Computed values

* SnGeSSe [Pm], neutral selenium-on-sulfur antisite (next to 3 Sn), 32-atom cell, from the pure elements: PET-OMat-S (machine-learned potential) (remark: doubtful: it includes the strain energy of another functional's geometry) formation energy 0.1 eV
* WMoS4 [Cm], 2D sheet, 2 layers: PBE+D3(BJ) (remark: doubtful) electron affinity χ 4.1 eV
* InGa5Se6 [Cm], sheet, 1 layer: r2SCAN+D3(BJ) energy of cleavage 0.3 J m⁻²
* tantalum disulphide, neutral tantalum-site vacancy in a sheet, 36-atom cell, Ta-rich: PET-OMat-S (machine-learned potential) formation energy 3.4 eV
* Mg3ZnSi4N8 [P1], neutral N vacancy (site 4 of 8), 32-atom cell: HSE06 hybrid DFT calculated widest gap in the density of states around EF 1.853 eV, calculated energy separation between the highest filled and lowest empty states 1.354 eV, net μ_spin per cell 1 μB, maximum local spin moment 0.068 μB
* NiCo2Si6(11-20) [P-3m1], 7.5 Å film: r2SCAN meta-GGA surface formation energy 1.8 J m⁻²
* Mg3ZnS3O [Amm2], neutral zinc-site vacancy, 32-atom cell: DFT (PBEsol) net μ_spin per cell 0.002 μB, maximum local spin moment 0.000 μB
* InB3P2Sb2 [R3m], (11-20) surface, 7.4 Å film: PBE+D3(BJ) (remark: doubtful: it includes the strain energy of another functional's geometry) surface formation energy 0.9 J m⁻²
* cobalt monoaluminide(11-20) [R-3m], 4.1 Å film: DFT (PBEsol) average DOS within approximately ±0.2 eV of the Fermi level 1.303 states/eV per atom, spin polarisation in the vicinity of the Fermi level -39.69 %, maximum local spin moment 1.238 μB
* Ca6BiSiN2 [Fm-3m]: r2SCAN meta-GGA average DOS within approximately ±0.4 eV of the Fermi level 0.511 states/eV per atom
* orthorhombic BaI2 [Pnma], (010) surface, 5.4 Å film: PET-OMAD-S+D3(BJ) (machine-learned potential) surface formation energy 0.3 J m⁻²
* boron nitride [P-6m2], 2D sheet, 3 layers: rev-vdW-DF2 energy of cleavage 0.4 J m⁻²